r2SCAN predicts that a (001) slab of CsI3 (cesium triiodide) (space group No. 62) (15.7 Å thick film) has an ionisation energy of 6.22 eV.